Calculated properties

Q: What does HSE06 give for an O vacancy with added N near the interface of amorphous SiO2 on amorphous InGaZnO4 (0.3 Å into the amorphous SiO2 from interface 1) (remark: one site in one model; the defect moves or rebonds away from this site; its depth differs with its charge)?
A: The nearest-neighbor distance of the N atom, to O, charge state +4 is 1.320 Å, the IAO-based partial atomic charge on N at total charge +4 is 0.01 e and the maximum on-site spin moment from Hirshfeld partitioning, on N, charge state +4 is 0.58 μB.

Q: What does LAK on r²SCAN geometries give for an O atom (bonded to 1 In, 1 Ga and 1 Zn; 3.62 Å from the defect) at interstitial H (charge +1; as a hydroxyl; nearest metals In at 2.5 Å, Ga at 2.6 Å, Zn at 2.6 Å, In at 2.6 Å and In at 2.7 Å) in amorphous In-Ga-Zn oxide (In:Ga:Zn = 3:1:1) (remark: such values missed their lab check; a learned potential made the glass)?
A: The nuclear quadrupole coupling constant C_Q of ¹⁷O is 4.21 MHz.

Q: What does r²SCAN+rVV10 with HSE06 band edges give for a substitutional vanadium impurity at the aluminum site in ordered AlSb₀.₇₅As₀.₂₅ (space group P4̄3m) (an ordered alloy) (remark: spin-orbit coupling matters here, and is left out; less sure for a partly filled d or f shell; this method missed its lab check)?
A: The acceptor ionization energy (0/1−) is 1.11 eV and the (0/1−) acceptor level below the conduction band is 0.32 eV.

Task: estimate the PBEsol ΔSCF on r²SCAN+rVV10 geometries result for a Br atom (bonded to Ti, and to 3 Mo of the surface; one of 2 alike) of intact adsorbed TiBr4 on adsorbate-free Mo(110) (coverage 0.89 per nm²) (remark: not checked against measurements; partly dissociated, with a bond stretched by over 18%; at best metastable, as a reacted form is lower).
Answer: BE(Br 3d5/2) + Φ(adsorbate-free surface) − BE(Br 3d5/2, Br bonded to Ti in TiBr₄ gas) -1.36 eV

Task: estimate the PBEsol on HSE06 geometries result for the nitrogen–titanium complex (N_O–Ti_Zr) in monoclinic zirconia (space group P2₁/c) (charge 0, spin 1/2, on the O site with 3 Zr at a mean 2.09 Å, about C1 symmetry, nucleus: Zr with 6 O at 2.05 to 2.25 Å and 1 N at 2.18 Å, 2.18 Å from the atom with the most spin) (remark: this charge is never the stable one).
Answer: site spin magnetisation (Voronoi-cell integration) 0.005 electrons

Q: What does LDA on r²SCAN+rVV10 geometries give for a polar Pca2_1 Hf₀.₅Zr₀.₅O₂(001) slab between the (110) faces of two molybdenum electrodes shorted together (8 cation planes thick, ordered alloy, bcc Mo strained to fit the film, abrupt single-domain model, polarization counted from cubic fluorite, with Nb in place of the metal of the electrode's first plane at its top interface, polarized away from the top interface) (remark: not checked against measurements)?
A: The shift of the top interface's electron barrier from the unmodified interface's is -0.47 eV.

Q: What does rev-vdW-DF2 give for an adatom of vanadium on free-standing monolayer 2H-MoS2 (remark: not checked against measurements)?
A: The binding energy of the free neutral atom to the sheet (positive if bound) is 2.67 eV.

Task: estimate the harmonic transition-state theory on rev-vdW-DF2 result for the reaction ZrF4* + H* → ZrF3* + HF* on Al-terminated D023-ZrAl3(110) (remark: this method missed its lab check on barriers).
Answer: log₁₀(k_−1/s⁻¹), reverse step, per site with θ = 1 for each reacting adsorbate, T = 300 °C 8.8

Task: estimate the LAK on r²SCAN geometries result for an O atom (bonded to 3 Ga; 3.59 Å from the defect) at interstitial H (charge +1; as a hydroxyl; nearest metals Ga at 2.4 Å, Ga at 2.4 Å, Ga at 2.8 Å, Ga at 3.0 Å and Ga at 3.3 Å) in Ga₂O₃ in the amorphous phase (remark: such values missed their lab check; a learned potential made the glass).
Answer: nuclear quadrupole coupling constant C_Q of ¹⁷O 5.37 MHz

Task: estimate the RPBE//r²SCAN+rVV10 result for the ligand transfer Cl* + H(Me2amd) → Me2amd* + HCl (Me2amd = N,N'-dimethylacetamidinate), which hands Me2amd to a top Hf atom (originally bonded to 4 O and 3 Cl) on m-HfO₂(1̄11) chlorinated to 9.2 Cl per nm² (1.31 nm² cell) (remark: not checked against measurements; a far lower form of the product probably exists; a surface atom is also pulled from its site; includes a rearrangement after desorption; includes the strain of a crowded layer; the product has a lower form).
Answer: energy of the desorbed gaseous product relative to its adsorbed state -0.49 eV

Task: estimate the non-spin-polarized r²SCAN+rVV10//rev-vdW-DF2 in VASP result for the reaction NH* + O* → OH* + N* on tetragonal MoSi2(110) (remark: the same calculation in rev-vdW-DF2 missed its lab check; these minima needn't be the lowest).
Answer: forward E_b with the local minimum just ahead of the TS on the path as initial state 0.962 eV and reverse E_a from the product-side minimum next to the TS 0.783 eV

Q: What does HSE06 give for interstitial N₂ in a-InGaZnO₄ (cooling rate 3 K/ps) (at a site beside a void where it rests at charge 0 as an N2 molecule, with N bonded to no metal, and N bonded to no metal, Fermi level at the conduction band minimum, against N2 gas) (remark: a learned potential made the glass; not checked against measurements; without dispersion; one site in one model; includes a lasting rearrangement of the glass)?
A: The formation energy in charge state 0 is 1.48 eV.

Q: What does rev-vdW-DF2 with HSE06 band edges give for a substitutional tantalum impurity at the aluminum site (Ta_Al) in ordered In₀.₅Al₀.₅P (space group P4̄m2) (with the pure elements as reservoirs) (remark: not checked against measurements)?
A: The formation energy with the Fermi level at midgap is 2.56 eV and the preferred defect charge q with the electron chemical potential at mid-gap is 1 e.

Q: What does rev-vdW-DF2 give for the reaction NbF5* + Si* → NbF4* + SiF* on Si-terminated NbSi2(10-12) precovered with 13.7 Si per nm² (1.53 nm² cell) (remark: this method missed its lab check on clean surfaces' barriers; a ligand has nearly left the adsorbed molecule; the surface itself rearranges; the layer has a lower arrangement that the search missed)?
A: The E_a relative to separately adsorbed reactants is 0.59 eV.

Task: estimate the ωB97M-V//ωB97X-D3(BJ) result for the gas-phase dissociation La(OH)(OiPr)2⁻ → La(OH)(OiPr)⁻ + OiPr (remark: not checked against measurements).
Answer: 0 K dissociation energy 4.46 eV

Task: estimate the DD-r²SCAN result for Fe on Hf's site in HfSiO4 (space group I41/amd) (in its lowest form at each charge) (remark: the supercell may bias an open shell's anisotropy; not checked against measurements).
Answer: sensitivity of the defect formation energy to biaxial tensile strain in the (001) plane, charge state -1, electron chemical potential at the VBM 109 meV/% and dE^f/dε under [100] uniaxial tension, charge state -1, E_F = E_V 52 meV/%

Q: What does r²SCAN + transition-state theory give for interstitial hydrogen in amorphous gallium zinc oxide (Ga:Zn = 1:2) (156-atom sample no. 5) (remark: a learned potential made the glass; the activation energy is too high, to judge by measurements)?
A: The Arrhenius pre-exponential of the diffusivity as log10(D_0 in cm²/s), q = +1, T = 100–400 °C is -1.8.

Q: What does DD-PBE0 on HSE06 geometries give for the silver–nitrogen complex (Ag_Zn–N_O) in wurtzite zinc oxide (space group P6₃mc) (charge -1, spin 1/2, about C3v symmetry, nucleus: Ag with 1 N at 2.14 Å and 3 O at 2.25 to 2.26 Å, part of the defect, 2.14 Å from the atom with the most spin)?
A: The site spin magnetisation (Voronoi-cell integration) is 0.239 electrons.

Task: estimate the LDA on r²SCAN+rVV10 geometries result for a polar Pca2_1 ZrO₂(111) slab between the (0001) faces of two ruthenium electrodes shorted together (6 cation planes thick, hcp Ru strained to fit the film, abrupt single-domain model, polarization counted from cubic fluorite, with 1 O removed for each outermost cation at its top interface, polarized toward the top interface) (remark: not checked against measurements).
Answer: change in conduction band offset at the top electrode relative to the stoichiometric interface -0.57 eV

Q: What does DD-PBE0 give for Si self-diffusion along the Σ5 (210)[001] symmetric tilt grain boundary in diamond-cubic Si (charge 0) (remark: not checked against measurements; not relaxed in its magnetic state)?
A: The activation energy in the easiest direction minus the bulk value is -0.83 eV.

Task: estimate the r²SCAN result for a Ti atom (bonded to 5 N at 2.03 to 2.14 Å and 1 O at 2.21 Å; bonded to the added O; 4.2 Å into the electrode from the electrode's outer plane) at O on N's site (4.2 Å into the electrode from the electrode's outer plane) in a stack of TiN(001)/amorphous Al₂O₃/TiN(001) (remark: one small model of the interface; the stack has a lower, rebuilt form).
Answer: topological (Bader) charge of Ti in the ground state 1.83 e

Task: estimate the rev-vdW-DF2 result for Ir(CH₂CHCH₂)(CO)₃* + H* → Ir(CO)₃* + CH₃CHCH₂* on the Si-terminated IrSi(011) surface (b < a < c) (remark: a lower path, on which other bonds change too, may exist; a much lower path may exist).
Answer: forming C-H bond distance at the TS 1.48 Å, absolute value of the transition-state imaginary frequency, frozen slab 690 cm^-1, net QTAIM charge on the adsorbate in the transition state -0.36 e and zero-point vibrational energy correction to the forward reaction barrier -0.11 eV

Task: estimate the r²SCAN result for a Zn atom (neighbours O at 1.96, 1.98 and 1.99 Å; H at 1.64 Å; nearest metal Zn at 2.97 Å; 1.64 Å from the defect) at interstitial H (charge -1; as H on metal; nearest metals Zn at 1.6 Å, Zn at 1.7 Å, Ga at 3.0 Å, Ga at 3.1 Å and Zn at 3.6 Å) in amorphous In-Ga-Zn-O (In:Ga:Zn = 1:1:4) (remark: such values missed their lab check; a learned potential made the glass; usually not the lowest form at this charge).
Answer: ⁶⁷Zn quadrupole coupling constant (C_Q) -5.6 MHz and EFG asymmetry parameter η 0.69

Task: estimate the RPBE-D3//r²SCAN+rVV10 result for W(NtBu)2(NMe2)2 adsorbed on hydroxylated bixbyite In2O3(111), with 3.4 bridging OH per nm² (coverage 0.56 per nm², intact) (remark: not checked against measurements; a bond of the surface opens).
Answer: adsorption energy E_ads (negative = exothermic) -1.27 eV